First-principles data

Crystal & Case & Method & Remark & ⁷¹Ga NMR quadrupolar coupling parameter C_Q [MHz] \\
\hline
amorphous InGaZnO$_{4}$ with a low mass density of 5.24 g cm⁻³ & Ga atom (bonded to 4 O; 3.55 Å from the defect) at an O vacancy holding two H (charge +2; as one H on metal and a hydroxyl; the missing O was bonded to 2 In and 2 Zn; nearest metals In at 2.0 Å, In at 2.2 Å, Zn at 2.2 Å, Zn at 2.3 Å and Ga at 3.4 Å) & LAK on r²SCAN geometries & such values missed their lab check; a learned potential made the glass & -23.6 \\